DFT results

Within r2SCAN, Fe2Si (P-3m1) is found to have a Bader partial charge averaged over Fe sites of -0.12 e and a Bader partial charge averaged over Si sites of 0.24 e.
Within r2SCAN, NaClO4·H2O (C2/c) is found to have a Bader partial charge averaged over Na sites of 0.91 e, a Bader partial charge averaged over H sites of 0.62 e, a Bader partial charge averaged over Cl sites of 3.39 e and a Bader partial charge averaged over O sites of -1.11 e.